When Ba2YInSe5 (Cmc21) is calculated with r²SCAN+rVV10 and r²SCAN, the C44 is 20.2 GPa, the C55 is 33.8 GPa and the C66 is 25.7 GPa. When BaCu2F8 (C2) is calculated with DFT-r2SCAN, the C44 is 25.5 GPa, the C55 is 25.4 GPa, the C66 is 10.6 GPa, the C15 is 10.1 GPa, the C25 is 5.2 GPa and the C35 is 10.0 GPa. When BiMg2SbO6 (R3) is calculated with DFT-r2SCAN, the C15 is 15.5 GPa. We ran r²SCAN+rVV10 and r²SCAN on W3MoTe4Se4 (P3m1) and found that its C11 is 168 GPa, its C12 is 34.7 GPa, its C13 is 11.3 GPa, its C33 is 46.4 GPa, its C44 is 17.0 GPa and its C14 is 0.0 GPa. When Zn2SiO5 (Imm2) is calculated with DFT-r2SCAN, the C11 is 147 GPa, the C12 is 98.2 GPa, the C13 is 71.5 GPa, the C22 is 191 GPa, the C23 is 60.8 GPa and the C33 is 137 GPa. When Sr2ZnBiSb (Cmc21) is calculated with r²SCAN+rVV10 and r²SCAN, the C44 is 16.5 GPa, the C55 is 29.1 GPa and the C66 is 34.2 GPa. When Mg(IO3)2 (magnesium iodate) (P21) is calculated with DFT-r2SCAN, the C46 is 0.2 GPa. When Y6MgSi2S14 (P3) is calculated with DFT-r2SCAN, the C15 is -1.6 GPa. We ran DFT-r2SCAN on Ag2Ga2TeS3 (C2) and found that its C46 is -3.8 GPa. We ran DFT-r2SCAN on La4As2O3S6 (Iba2) and found that its C11 is 77.1 GPa, its C12 is 42.5 GPa, its C13 is 27.2 GPa, its C22 is 59.2 GPa, its C23 is 22.5 GPa and its C33 is 104 GPa. We ran DFT-r2SCAN on MgSiAsP (Cc) and found that its C44 is 51.8 GPa, its C55 is 51.9 GPa, its C66 is 33.9 GPa, its C15 is -0.1 GPa, its C25 is -0.1 GPa and its C35 is -1.2 GPa. We ran DFT-r2SCAN on BaNbO2N (P4mm) and found that its C11 is 292 GPa, its C12 is 109 GPa, its C13 is 82.5 GPa, its C33 is 75.6 GPa, its C44 is 79.9 GPa and its C66 is 106 GPa. When BaAu2GeSe2S2 (C2) is calculated with r²SCAN+rVV10 and r²SCAN, the C44 is 15.0 GPa, the C55 is 8.1 GPa, the C66 is 14.2 GPa, the C15 is 2.0 GPa, the C25 is -6.6 GPa and the C35 is 2.9 GPa. We ran r²SCAN and HSE06 on GdY3O6 (C2) and found that its C44 is 72.3 GPa, its C55 is 53.4 GPa, its C66 is 72.2 GPa, its C15 is 0.3 GPa, its C25 is 0.1 GPa and its C35 is 0.4 GPa. When La3AuGeS7 (P63) is calculated with DFT-r2SCAN, the C11 is 112 GPa, the C12 is 39.3 GPa, the C13 is 46.2 GPa, the C33 is 108 GPa and the C44 is 33.1 GPa. We ran r²SCAN+U and HSE06 on MnIn2HfO6 (R3) and found that its C11 is 285 GPa, its C12 is 154 GPa, its C13 is 113 GPa, its C33 is 221 GPa, its C44 is 57.6 GPa and its C14 is 11.9 GPa. We ran DFT-r2SCAN on BiO2 (bismuth tetroxide) (Pmc21) and found that its C11 is 179 GPa, its C12 is 23.8 GPa, its C13 is 26.5 GPa, its C22 is 42.3 GPa, its C23 is 18.2 GPa and its C33 is 43.2 GPa. When MgCrTi(PO4)3 (R3c) is calculated with r²SCAN+U and HSE06, the C11 is 258 GPa, the C12 is 115 GPa, the C13 is 85.4 GPa, the C33 is 206 GPa, the C44 is 68.2 GPa and the C14 is -2.2 GPa. We ran r²SCAN+rVV10 and r²SCAN on BaAgAuGeS4 (C2) and found that its C44 is 13.5 GPa, its C55 is 17.1 GPa, its C66 is 14.0 GPa, its C15 is -17.9 GPa, its C25 is -0.9 GPa and its C35 is -12.4 GPa. When CdGa4P4S (R3m) is calculated with DFT-r2SCAN, the C11 is 151 GPa, the C12 is 47.3 GPa, the C13 is 41.2 GPa, the C33 is 173 GPa, the C44 is 38.3 GPa and the C14 is -12.4 GPa. When Ca4BiSbO (I4mm) is calculated with r²SCAN+rVV10 and r²SCAN, the C11 is 110 GPa, the C12 is 26.5 GPa, the C13 is 27.8 GPa, the C33 is 71.8 GPa, the C44 is 30.2 GPa and the C66 is 46.1 GPa. When GaS (gallium(II) sulfide) (P-6m2) is calculated with r²SCAN+rVV10 and r²SCAN, the C11 is 124 GPa, the C12 is 33.6 GPa, the C13 is 10.6 GPa, the C33 is 34.4 GPa and the C44 is 10.2 GPa. When LaAgMo2O8 (I-4) is calculated with DFT-r2SCAN, the C16 is 11.0 GPa. We ran r²SCAN+U and HSE06 on Sc2AlMoO6 (R3) and found that its C15 is -21.8 GPa.